DFT results

Q: What does r2SCAN-L give for Sc4Ag2ZnCd (C2/m) (remark: doubtful: it includes the strain energy of another functional's geometry)?
A: The ΔH_mix relative to Sc2AgZn (Pmma) and Sc2AgCd (Pmma) is 8.332 meV atom⁻¹.

Task: estimate the DFT-r2SCAN result for a (0 1 0) slab of monoclinic FeIr5 (Cm, no. 8) (8.1 Å thick film).
Answer: surface energy σ 3.0 J m-2